At the BLYP+D3 level, SrBi2O4 (space group C2/m) (-2% biaxial strain in the (100) plane) (remark: doubtful) shows a mean electron effective mass of 1.49 m_e. At the DFT-LDA level, Ag1 Bi1 Ca2 Se4 (space group #10) (remark: doubtful) shows a mean electron effective mass of 0.23 m_e. At the HSE12s level, Ca3 O6 Se1 (space group #148) shows a mean electron effective mass of 0.58 m_e. According to DFT-LDA, Y2Si2Se7 (space group C2/m) (remark: doubtful: the gap is so narrow that the bands may be inverted) has a mean electron effective mass of 0.30 m_e. According to HSE, Hg1 Na1 Se1 (space group #12) (remark: doubtful) has a mean electron effective mass of 0.35 m_e. At the HSE level, 2H-molybdenum ditelluride (space group #194) (+1.5% biaxial strain in the (11-20) plane, other dimensions held) (remark: doubtful) shows a mean electron effective mass of 0.52 m_e. According to r²SCAN, AlBN2 (space group P3m1) has a mean electron effective mass of 0.49 m_e. At the r²SCAN level, C4 Si1 (space group #160) (+2.4% uniaxial strain along [0001]) shows a mean electron effective mass of 0.43 m_e. At the DFT-LDA level, brookite (titanium dioxide) (+2.25% shear strain between [010] and [001]) shows a mean electron effective mass of 1.30 m_e. Experiment gives unstrained TiO2 (anatase, I41/amd) an electron mass of 1 m_e (approximate). At the r²SCAN level, Bi2WO6 (space group Aea2) (+1% biaxial strain in the (100) plane) (remark: doubtful) shows a mean electron effective mass of 1.43 m_e. According to HLE17, Br6 Ca1 Rb1 Sb1 (space group #163) (remark: doubtful) has a mean electron effective mass of 7.27 m_e. At the AK13 level, O11 Sb4 Ta2 (space group #2) (+3% biaxial strain in the (001) plane) shows a mean electron effective mass of 1.48 m_e. According to HSE, Al3 As4 In3 P2 (space group #156) (+1.5% biaxial strain in the (0001) plane) has a mean electron effective mass of 0.09 m_e. At the vdW-DF2 level, Ca1 Cl5 Ti1 (space group #15) (remark: doubtful) shows a mean electron effective mass of 3.25 m_e. According to GGA-PBEsol, K1 Li1 Mn1 O2 (space group #12) (spins ferromagnetic) (remark: doubtful: the gap is so narrow that the bands may be inverted) has a mean electron effective mass of 0.35 m_e. According to WC, Li2HgGeS2Se2 (space group Fmm2) (-1% biaxial strain in the (001) plane) has a mean electron effective mass of 0.17 m_e. According to LDA+SOC, a freestanding sheet of ordered W0.5Mo0.5O3 (-0.8% biaxial strain in its plane) has a mean electron effective mass of 0.52 m_e. According to GGA-PBEsol, Cs2MnF5 (space group P4/mmm) (+1.5% biaxial strain in the (001) plane, other dimensions held) (remark: not the ground state; doubtful: the gap is so narrow that the bands may be inverted) has a mean electron effective mass of 3.57 m_e. According to rVV10, C20H14N4 (space group #2) (at 3 GPa) has a mean electron effective mass of 1.60 m_e. At the r²SCAN level, Ga1 La3 O9 Y2 (space group #156) shows a mean electron effective mass of 0.88 m_e. According to vdW-DF3-opt2, Xe (xenon) (space group #194) has a mean electron effective mass of 0.37 m_e. According to DFT-LDA, cubic double perovskite lead indium niobate has a mean electron effective mass of 0.27 m_e. According to vdW-DF2, C2H10N2Se5 (space group #18) has a mean electron effective mass of 1.42 m_e. According to GLLB-SC, Cd5SeTe4 (space group I-4) has a mean electron effective mass of 0.09 m_e. At the rSCAN level, β-tridymite silica (space group #194) shows a mean electron effective mass of 0.59 m_e. Experimentally, SiO2 (amorphous) has an electron mass of 0.5 m_e (film, tunnelling effective mass, thermally grown thin oxide, Fowler-Nordheim tunnelling). According to HSEsol, InSeI (space group P3m1) has a mean electron effective mass of 0.44 m_e. At the r2SCAN+rVV10 level, rhombohedral BiFeO3 (space group R3c) shows a mean electron effective mass of 4.06 m_e. According to GLLB-SC, carbon dioxide-III (+2.4% uniaxial strain along [100], other dimensions held) has a mean electron effective mass of 0.76 m_e. According to HSE, anticotunnite lithium oxide (-3% biaxial strain in the (100) plane) has a mean electron effective mass of 0.81 m_e. According to HSE, Cl7 F1 Ge2 Ti1 (space group #8) (remark: doubtful) has a mean electron effective mass of 1.66 m_e. At the TASK level, O4 Ra1 Sr1 (space group #12) (at 12 GPa) shows a mean electron effective mass of 0.54 m_e. According to GGA-PBEsol, Bi1 O6 Sr1 Ta1 (space group #149) has a mean electron effective mass of 0.46 m_e.